Simulation summary

## cubic NbRh₄Al (F4̄3m, no. 216)
PET-OMat-S (machine-learned potential) results
bulk modulus B: 213 GPa

## tetragonal Fe₄IrCoSi₂ (P4̄m2, no. 115)
DFT-PBEsol results
bulk modulus B: 249 GPa

## Ti5TaCo6 (Cmmm)
PET-OMat-S (machine-learned potential) results
bulk modulus B: 161 GPa

## tetragonal BaPtPb₃ (I4mm, no. 107)
DFT-PBEsol results
bulk modulus B: 57 GPa